Calculations on a (131)-oriented surface of O6Sc5 in C2/m, no. 12 with r2SCAN (remark: on (131), nearest to Sc) yield a barrier to splitting gaseous H2 in r2SCAN of 0.021 eV. Calculations on a (101)-oriented surface of GeMoSc in Pnma, no. 62 with r2SCAN yield an adsorption energy of whole H2 in r2SCAN of -0.21 eV. With r2SCAN+rVV10, we obtain for Ag2Mg4Sr in P42/mnm, no. 136 a bulk modulus of 45 GPa. With r2SCAN, we obtain for a (100)-oriented surface of Si4Y5 in Cmce, no. 64 a surface energy of 1.10 J/m2. Calculations on AuO3Se in P-1, no. 2 with DD-r2SCANH with spin-orbit coupling yield an excess of the least direct gap over the band gap by DD-r2SCANH of 0.15 eV. With r2SCAN, we obtain for KMgP in P4/nmm a density of 2.09 g/cm³, an energy above competing phases of -167 meV/atom and a cohesive energy of 2.79 eV/atom. With G0W0 with spin-orbit coupling, we obtain for Bi4O11V2 in P21/c, no. 14 a theoretical band gap of 3.90 eV. Calculations on a dilute Pd impurity in Mo4N3 in Imm2, no. 44 with r2SCAN yield a heat of solution of Pd of 1.54 eV, a heat of solution of Pd at saturation of 1.71 eV and a change of volume by one atom of Pd of 1.4 Å³. Calculations on In2TeO6 in P42/mnm with r2SCAN yield a magnetic moment of 0.00 μB/atom. Calculations on InGeSe in R-3m with the study of doping limits (r2SCAN+rVV10, against HSE06's band edges) yield a n-type doping limit below the conduction-band bottom of -0.64 eV and a p-type doping limit above the valence-band top of -0.57 eV. With r2SCAN, we obtain for Pd13Se2 in P-1, no. 2 a formation energy of -0.08 eV/atom. With r2SCANh, we obtain for Ag4Ir3O32S8Ti in P-1, no. 2 a theoretical band gap of 2.41 eV.